Simulation summary

Task: estimate the LDA result for Ag3RhCu6 (space group Pm, monoclinic).
Answer: electronic density of states near the Fermi level (within about 0.4 eV) 0.424 states/eV per atom and maximum atom-resolved spin moment 0.003 μ_B

Q: What does r²SCAN give for TiCu7 (space group Fm-3m) (on the lattice of TiIr7)?
A: The calculated energy band gap is 0.00 eV.

Q: What does rVV10 give for ZrTaSeTe3 (space group P3m1, trigonal) (+0.5% (0001) biaxial strain)?
A: The electronic density of states near the Fermi level (within about 0.2 eV) is 0.545 states/eV per atom, the ΔE vs. the undeformed cell is 0.433 meV per atom and the average of the two in-plane principal stresses (tension taken as positive) is 0.492 GPa.

Task: estimate the PBEsol+DMFT result for Ru3Cu2Ag (space group P3m1, trigonal).
Answer: calculated energy band gap 0.00 eV

Q: What does LDA give for ScGaAlN3 (space group Imm2, orthorhombic) (at 2.5 gigapascals)?
A: The volume is 9.4 Å^3/atom.

Task: estimate the HSE06 result for La3O2S (space group P-3m1, trigonal) (remark: without LO-TO splitting).
Answer: top zone-centre optical mode 307 cm⁻¹

Q: What does vdW-DF-cx give for LaHfIr2 (space group P4/mmm, tetragonal) (remark: without LO-TO splitting)?
A: The top zone-centre optical mode is 175 cm⁻¹.

Q: What does PBEsol give for Co4NiPd3Si4 (space group I-42m, tetragonal)?
A: The volume is 12.6 Å^3/atom.

Q: What does MACE-MPA-0 (machine-learned potential) give for LaNiRuSn2 (space group I-4m2, tetragonal) (remark: without LO-TO splitting)?
A: The top zone-centre optical mode is 226 cm⁻¹.

Q: What does r²SCAN give for Rb6OPo2 (space group P-3m1, trigonal)?
A: The static dielectric constant is 8.8.

Q: What does HSE06 give for CoPdNi2 (space group R3m, rhombohedral) (-1.2% (0001) biaxial strain)?
A: The electronic density of states near the Fermi level (within about 0.2 eV) is 0.305 states/eV per atom, the spin polarization ratio near the Fermi energy is -21.24 %, the maximum atom-resolved spin moment is 2.224 μ_B, the ΔE vs. the undeformed cell is 0.477 meV per atom and the average of the two in-plane principal stresses (tension taken as positive) is 1.403 GPa.

Q: What does r²SCAN give for Pb3Sn3Se2Te4 (space group C2/m, monoclinic) (+3% (010) biaxial strain)?
A: The calculated minimum direct band gap is 0.420 eV.